Within HISS, Se-decorated O vacancy near the interface of amorphous SiO2 on amorphous InGaZnO4 (1.3 Å from interface 1 on the amorphous InGaZnO4 side) (remark: one site in one model; a metastable level in HSE06; the glass itself may hold the carrier; includes a wider rearrangement of the stack; the same calculation in HSE06 missed its lab check) is found to have a (+2/+1) charge transition level above the VBM of amorphous InGaZnO4 of 2.94 eV.